When chromium interstitial migration in CNTi<sub>2</sub> (I4<sub>1</sub>/amd, No. 141) (alloy with an ordered atomic arrangement) is calculated with r2SCAN, the Bader charge on Cr at the saddle point is 0.83 e, the local magnetic moment on Cr in the transition state is 0.33 Bohr magnetons, the saddle-point relaxation volume is 18.9 Å³, the shortest Cr-N interatomic distance at the saddle point is 1.80 Å, the shortest Cr-C interatomic distance at the saddle point is 1.87 Å and the shortest Cr-Ti interatomic distance at the saddle point is 2.07 Å.

We ran r2SCAN on the point defect Cr<sub>Ti</sub> in titanium disilicide (Cmcm, No. 63) and found that its Bader charge on Cr is 0.66 e, its magnetic moment on the Cr atom is 2.17 Bohr magnetons, its Ω<sub>rel</sub> is -2.7 Å³ and its minimum Cr-Si distance is 2.55 Å.